First-principles data

* amorphous SiO2 with a surface OH density of 4.1 nm⁻², band of the antisymmetric Si-O stretch of OH bonded to Si (mixed with the bend of OH bonded to Si; one mode per cell) at the reacting site before the step O-H* + SiMe3Cl → O-SiMe3* + HCl, 1.5 nm² cell: r2SCAN+rVV10 (remark: one small patch, and a learned potential made the glass) average length of the stretching bonds 1.611 angstrom, Cartesian harmonic force constant k coupling the two atoms along their bond 28.9 eV/Å², contribution of the assigned motion to the band 64 %